{"compound": "Ir4FeRu", "space_group": "#47", "system": "(110)-oriented surface, 6.5 Å slab", "method": "HSE03", "magnetization M [μB per atom]": 0.61}
{"compound": "FeCu2In4", "space_group": "Fmmm", "method": "PBEsol", "magnetization M [μB per atom]": 0.20}
{"compound": "Mn2HfP2", "space_group": "#139", "system": "(100)-oriented surface, 5.7 Å slab", "method": "HSE06", "magnetization M [μB per atom]": 1.42}
{"compound": "Pd6MnMg", "space_group": "#107", "method": "HSE06", "magnetization M [μB per atom]": 0.70}